Calculated properties

Formula & Space group & Case & Functional & Remark & Result \\
\hline
CaPdZn$_{2}$Ge & Imm2, #44 & - & TASK & - & DOS within ~0.2 eV of E$_{F}$ 0.417 states/eV per atom \\
IrNi$_{5}$ & P$\bar{6}$2m, #189 & (10$\bar{1}$0) surface plane, 11.3 Å film & LDA & - & net spin moment 0.61 μB per atom \\
Ag3Al & C2/m & (100) surface, 4.0 Å film & r²SCAN & doubtful & work function 4.26 eV \\
Pd7Al3 & C2/m & (110) surface, 3.9 Å film & HSE06 & doubtful & DOS within ~0.2 eV of E$_{F}$ 0.291 states/eV per atom \\
Pt6CuSb & P4/mmm & Co substituting for Pt (next to 4 Cu and 8 Pt), 1 in 24 & HSE06 & - & DOS within ~0.4 eV of E$_{F}$ 0.435 states/eV per atom; spin polarization near the Fermi level 3.48 %; largest atomic spin magnetic moment 2.522 Bohr magnetons \\
chalcopyrite zinc germanium diphosphide & I$\bar{4}$2d, #122 & Se$_\text{Ge}$ defect, 10% Se & r²SCAN & - & a 5.461 Å; unit cell dimension c 10.81 Å; mean dopant-site bond length (CN = 4) 2.524 Å; atomic volume change ΔΩ/Ω$_{0}$ 1.274 % \\
Sb$_{6}$Se$_{4}$Te$_{5}$ & C2/m, #12 & two-dimensional (2D) nanosheet, 2 layers & MACE-MPA-0+D3(BJ) (machine-learned potential) & - & cleavage energy E$_{cl}$ 0.43 J/m^2 \\
Cs$_{2}$SbOF$_{5}$ & I4mm, #107 & (100) surface plane, 9.5 Å film & r2SCAN+D3(BJ) & - & calculated minimum direct band gap 3.878 eV \\